DFT-r2SCAN predicts that interstitial Zn near the interface of a-SiO₂ on a-InGaZnO₄ (interface model 2) (3.9 Å into the amorphous SiO2 from interface 2, bonded to 3 O at charge +2, unbonded at charge 0) (remark: one site in one model; shallow levels aren't counted; its depth differs with its charge) has an equilibrium charge state over the entire bandgap of amorphous InGaZnO₄ of 2 e. DFT-r2SCAN predicts that W on Ga's site near the interface of amorphous HfO2 on amorphous InGaZnO4 (6.1 Å into the amorphous InGaZnO4 from interface 1) (remark: one site in one model; shallow levels aren't counted; includes a wider rearrangement of the stack) has an equilibrium charge state over the entire bandgap of amorphous InGaZnO₄ of 3 e.